Simulation summary

α-cristobalite SiO₂(101) at a hydroxyl coverage of 4.9 nm⁻² (one OH per silanol Si), reaction O-W(NtBu)2(NMe2)* + H2S → O-W(NtBu)2(SH)* + HNMe2 (co-reactant's ligand exchange; following O-H* + W(NtBu)2(NMe2)2 → O-W(NtBu)2(NMe2)* + HNMe2; the grafted W is bonded to one O of the surface), 1.63 nm² supercell
functional: r2SCAN+rVV10
saddle-point distance R(H···N) of the bond formed in the reaction: 1.52 Å
saddle-point distance R(W···S) of the bond formed in the reaction: 3.04 Å
TS bond length of the scissile S-H bond: 1.49 Å
TS bond length of the scissile W-N bond: 2.05 Å
saddle-point imaginary-mode frequency (lower bound): 564 1/cm